Computed values

When thermal atomic layer deposition of iridium on Ir(211) from alternating pulses of Ir(hfac)(CO)<sub>2</sub> and O<sub>2</sub> (doses: 10 Pa for 2 s then 100 Pa for 10 s, with 5 s purges, hfac: hexafluoroacetylacetonate) is calculated with a mean-field microkinetic model on RPBE//rev-vdW-DF2 (worse than guessing on published processes) (remark: this model missed its lab check; every site acts as a step edge in the model; the precursor already loosens a ligand as it lands; the model has no sink for the precursor's carbon, so any that stays limits growth; crowding rests on a rough rule; etching; that may be false, as this functional puts deposition too far uphill; etching may be this functional's error), the net Ir GPC at 300 °C is -4600 atoms/nm² and the net Ir GPC at 400 °C is -23000 atoms/nm².